## cubic Y2O3 [Ia-3], La on Y's site, site 8a at 0 0 0, in the growth that favours it most
r²SCAN with HSE06 band edges results
energy of formation for net charge 0 with the electron chemical potential at the VBM: 0.28 eV
energy of formation for net charge -1 with the electron chemical potential at the VBM: 5.57 eV
energy of formation for net charge -2 with the electron chemical potential at the VBM: 11.41 eV

## calcium metagermanate perovskite [Pnma, no. 62], point defect V_Ca, in the growth that favours it most
r²SCAN with HSE06 band edges results
energy of formation for net charge +2 with the electron chemical potential at the VBM: 2.37 eV
energy of formation for net charge +1 with the electron chemical potential at the VBM: 3.92 eV
energy of formation for net charge 0 with the electron chemical potential at the VBM: 4.93 eV
energy of formation for net charge -1 with the electron chemical potential at the VBM: 5.19 eV
energy of formation for net charge -2 with the electron chemical potential at the VBM: 6.52 eV

## Cu2ZrTe3 [C2/m, no. 12], vanadium-on-zirconium substitution, in the growth that favours it most
r²SCAN+rVV10 with HSE06 band edges results
remark: further charges may be stable
energy of formation for net charge +1 with the electron chemical potential at the VBM: 0.97 eV
energy of formation for net charge 0 with the electron chemical potential at the VBM: 0.42 eV
energy of formation for net charge -1 with the electron chemical potential at the VBM: 0.60 eV
energy of formation for net charge -2 with the electron chemical potential at the VBM: 1.23 eV

## RbH2I3O9 [P1, no. 1], point defect Cl_O, site 1a at 0.0 0.58 0.06, in equilibrium with the phases into which the crystal would decompose
r²SCAN with HSE06 band edges results
energy of formation for net charge +1 with the electron chemical potential at the VBM: 0.13 eV
energy of formation for net charge 0 with the electron chemical potential at the VBM: 2.68 eV
energy of formation for net charge -1 with the electron chemical potential at the VBM: 5.40 eV

## Si (silicon), point defect Cd_Si, in the growth that favours it most
r²SCAN with HSE06 band edges results
remark: further charges may be stable
energy of formation for net charge -1 with the electron chemical potential at the VBM: 3.20 eV
energy of formation for net charge -2 with the electron chemical potential at the VBM: 4.34 eV

## Bi2CuSbO6 [P2_1/c, no. 14], point defect F_O, site 4e at 0.33 0.72 0.44, in the growth that favours it most
r²SCAN with HSE06 band edges results
remark: further charges may be stable
energy of formation for net charge +1 with the electron chemical potential at the VBM: -0.77 eV
energy of formation for net charge -1 with the electron chemical potential at the VBM: 3.15 eV

## OsGa3 [P4_2/mnm, no. 136], point defect Si_Ga, site 8j at 0.35 0.35 0.27, in the growth that favours it most
r²SCAN with HSE06 band edges results
energy of formation for net charge +1 with the electron chemical potential at the VBM: -0.29 eV
energy of formation for net charge 0 with the electron chemical potential at the VBM: 0.84 eV

## ZnTa2O6 [Pbcn], Ta vacancy, site 4c at 0 0.78 0.25, in the growth that favours it most
r²SCAN with HSE06 band edges results
energy of formation for net charge -5 with the electron chemical potential at the VBM: 15.82 eV